First-principles data

HSE run on CaMg2Ti2O7 [Imm2], Na substituting for Ca, 1 in 4 finished: calculated maximum gap around the Fermi energy = 3.811 eV, calculated energy of the lowest unoccupied state relative to the highest occupied state = 0.000 eV
AM05 run on CoNiAs(101̄0) slab [#189], 5.2 Å film (remark: doubtful: it includes the strain energy of another functional's geometry) finished: surface energy σ = 1.72 J m-2